Simulation summary

U2Au2Bi (space group I4/mmm) / DFT (PBE) / mean atomic volume 24.7 Å³ per atom
Co3Ni2Rh (space group P-62m) / r2SCAN+rVV10 / mean atomic volume 11.2 Å³ per atom